DFT results

Formula	Method	Remark	Thermochemical reaction threshold ΔE(0 K) [eV]
the gas-phase dissociative ionization e⁻ + TiF3(NH3) → TiF3⁺ + NH3 + 2 e⁻	r2SCAN-D4//ωB97X-D3(BJ)	not checked against measurements	9.90
dissociative ionization of gaseous PH₂Cl into PHCl + H⁺ + 2 e⁻ by electron impact	CCSD(T)//ωB97X-D3(BJ)	not checked against measurements	16.86
gas-phase dissociative electron attachment e⁻ + AlMe(SMe) → Al(SMe)⁻ + CH3	ωB97M-V//ωB97X-D3(BJ)	not checked against measurements	1.39
neutral loss of GeH₃ on electron ionization of gaseous Ge(GeH₃)Cl₃ (products: GeCl₃⁺ + GeH₃ + 2 e⁻)	B2GP-PLYP-D3(BJ)//ωB97X-D3(BJ)	not checked against measurements	11.42